DFT results

Q: What does r2SCAN give for Co₂MgTi₂ (P4/mbm, tetragonal)?
A: The total magnetic moment per atom is 0.00 μB/atom.